{"compound": "BaAl2PtAu", "space_group": "I4mm", "method": "MACE-MPA-0 (machine-learned potential)", "shear modulus (Hill average) [GPa]": 22.86, "Young's modulus (Hill average) [GPa]": 59.13, "elastic constant C11 [GPa]": 85.82, "elastic constant C12 [GPa]": 33.24, "elastic constant C13 [GPa]": 37.36, "elastic constant C33 [GPa]": 53.00}
{"compound": "Ag₃TlTiS₄", "space_group": "No. 215", "method": "PET-OMat-S (machine-learned potential)", "shear modulus (Hill average) [GPa]": 6.98, "Young's modulus (Hill average) [GPa]": 19.63, "elastic constant C11 [GPa]": 53.95, "elastic constant C12 [GPa]": 25.53, "elastic constant C44 [GPa]": 4.15, "Poisson's ratio (Hill average)": 0.406}